First-principles data

- La2IrSi3 (Fmmm): r2SCAN bulk modulus 103 GPa
- CaNi6Ga4 (P-6m2): r2SCAN bulk modulus 138 GPa